{"compound": "Al2B2AsP3", "space_group": "No. 6", "method": "DFT (LDA)", "remark": "doubtful: it includes the strain energy of another functional's geometry", "formation energy referenced to the Pmn21 phases of AlBP2 and AlBAs2 [meV atom⁻¹]": -11.37}